{"compound": "Cs2Te (cesium telluride)", "space_group": "Pnma, #62", "method": "r2SCAN+rVV10", "shear modulus μ [GPa]": 5, "elastic modulus (E) [GPa]": 12}
{"compound": "Cs2HgSe2 (cesium mercury selenide)", "space_group": "Pbam, #55", "method": "r2SCAN+rVV10", "compression modulus [GPa]": 16}
{"compound": "InGa2AlO6 (indium gallium aluminum oxide)", "space_group": "Pna2_1, #33", "system": "(112) facet", "method": "band alignment in G0W0 (on r2SCAN's bands)", "G0W0 ionization potential [eV]": 9.02, "one-shot GW electron affinity at the most stable facet [eV]": 4.03}
{"compound": "Mn-Rh-Bi compound MnRhBi3", "space_group": "Cmmm, #65", "method": "r2SCAN+rVV10", "volume [Å^3/atom]": 25.0}
{"compound": "chalcopyrite BeSnAs2", "space_group": "I-42d", "method": "r2SCAN", "r2SCAN high-frequency relative permittivity": 11.40}
{"compound": "NaLaO2 (sodium lanthanum oxide)", "space_group": "R-3m, #166", "method": "r2SCAN", "volumetric mass density [g cm⁻³]": 5.19, "signed distance to the hull of all other phases (positive above) [meV atom⁻¹]": 74, "cohesive energy (E_coh) [eV atom⁻¹]": 5.49}
{"compound": "NaCd3O4 (sodium cadmium oxide)", "space_group": "Cmmm, #65", "method": "r2SCAN", "shear modulus μ [GPa]": 43, "elastic modulus (E) [GPa]": 115}
{"compound": "Li5Mo7N12 (lithium molybdenum nitride)", "space_group": "Cmc2_1, #36", "system": "neutral v_N defect, μ_N at the N-rich limit", "method": "r2SCAN", "E_f [eV]": 1.09}
{"compound": "GdAg8CuHg14Ga8S32", "space_group": "P1, #1", "method": "r2SCAN", "volume [Å^3/atom]": 23.6}
{"compound": "Cs-Au compound Cs2Au", "space_group": "P6_3/mmc, #194", "system": "(10-15) facet", "method": "r2SCAN+rVV10", "γ_surf [J m-2]": 0.11}
{"compound": "Sc3BO6", "space_group": "Pnma, #62", "method": "HSE06", "computed direct band gap [eV]": 6.30}
{"compound": "Sr4Ca2Hf3O10S2", "space_group": "P2_1/c, #14", "method": "HSE06", "computed E_g [eV]": 4.06}
{"compound": "Hf2ZrPbB5 (hafnium zirconium lead boride)", "space_group": "Cmmm, #65", "method": "r2SCAN", "compression modulus [GPa]": 144}
{"compound": "Li47MoO23N", "space_group": "Pm, #6", "method": "r2SCAN", "largest atomic magnetic moment [μ_B]": 2.02, "saturation magnetic polarisation J_s [T]": 0.00, "energy gain of the FM state over the most stable alternative spin configuration [meV per magnetic atom]": -3}
{"compound": "Ca10V6O25 (calcium vanadium oxide)", "space_group": "P1, #1", "method": "the study of doping limits (r2SCAN, against HSE06's band edges)", "E_CBM − E_pin for n-type doping [eV]": 1.00}
{"compound": "V14Mo14O76Se", "space_group": "R3, #146", "method": "HSE06", "computed E_g [eV]": 1.48}